Simulation summary

formula & space group & case & method & remark & result \\
\hline
monoclinic O$_{4}$RuZn & P2/c & vacancy-mediated O self-diffusion, ion charge: -2, path: the easiest & r2SCAN on a learned potential's paths & - & activation energy for migration 0.60 eV \\
AlN & P63mc & Ga migration by the interstitial mechanism, wurtzite, charge +1 & DFT (r2SCAN) & - & migration barrier in the (0 0 1) plane 0.33 eV; upper-bound migration barrier for 3D percolation 1.92 eV \\
HfO$_{4}$Si & - & vacancy-mediated S diffusion on the O sublattice, zircon-type, charge state +2 & RPA+ on HSE06's orbitals & this method missed its lab check & 3D migration barrier 2.53 eV \\
Al$_{2}$O$_{3}$ & - & vacancy-mediated Cl diffusion on the O sublattice, corundum, charge state +3 & hybrid DFT (HSE06) & this method missed its lab check & 3D migration barrier 2.20 eV \\
MgO & - & diffusion of interstitial Fe, charge state +2, unpaired electrons: 4 & DFT (r2SCAN) & - & 3D migration barrier 0.26 eV \\
hexagonal N$_{4}$Si$_{3}$ & P6$_{3}$/m & diffusion of interstitial La, β-phase, charge state +3 & DFT (r2SCAN) & - & migration barrier height along [0 0 1] 0.26 eV \\
hexagonal CSi & P6$_{3}$mc & vacancy-mediated B diffusion on the C sublattice, 4H, charge state -1 & DFT (r2SCAN) & - & migration barrier in the (0 0 1) plane 4.20 eV; highest solute-jump saddle-point energy E$_{sp}$ 3.36 eV; upper-bound migration barrier for 3D percolation 4.45 eV \\
ZrO2 & - & B migration by the interstitial mechanism, monoclinic, charge +3 & CCSD(T) embedded in RPA+ & this method missed its lab check & E$_{mig}$ for diffusion along [0 0 1] 0.67 eV \\
CaCu2O4 & I41/a & O migration by the vacancy mechanism, charge: -2, path: the easiest & HSE06 on a learned potential's paths & - & activation energy for migration 1.38 eV \\
HfO$_{2}$ & - & vacancy-mediated Ta diffusion on the Hf sublattice, monoclinic, charge state -3 & RPA+ on HSE06's orbitals & this method missed its lab check & E$_{mig}$ for diffusion along [0 0 1] 3.60 eV \\
InP & - & diffusion of interstitial N, charge state +1, unpaired electrons: 2 & hybrid DFT (HSE06) & If the spin changes on the way, to 0 unpaired electrons, the barrier in r2SCAN could be as low as 1.08 eV; If the spin changes on the way, to 0 unpaired electrons, the barrier in HSE06 could be as low as 1.18 eV & 3D migration barrier 1.66 eV \\
cubic SZn & F-43m & diffusion of interstitial Cr, zinc-blende, charge state +1, unpaired electrons: 5 & DFT (r2SCAN) & - & 3D migration barrier 0.54 eV \\